Calculated properties

Compound & Space group & System & Functional & Result \\
\hline
YNi2Sb & P63/mmc & 121Sb Mössbauer spectrum & DFT-r2SCAN & δ(Sb) relative to InSb 2.96 mm/s; eQV_zz(Sb) -1.74 mm/s; principal EFG component V_zz at the Sb site 3.97 ×10²¹ V/m²; antimony electric field gradient (EFG) asymmetry parameter 0.00 \\
La6Mg2N & Fm-3m & - & DFT-r2SCAN & unscreened plasma frequency 2.80 eV; square root of the mean-square Fermi velocity 3.28 ×10⁵ m/s; interconnect figure of merit ρλ 22.6 ×10⁻¹⁶ Ω m²; transport spin polarization 3 % \\
CsCmSe2 & R-3m & - & r²SCAN+rVV10 & heat of formation -1.9 eV atom⁻¹ \\
Y3Zn11 & Immm & - & DFT-r2SCAN & compression modulus 85 GPa \\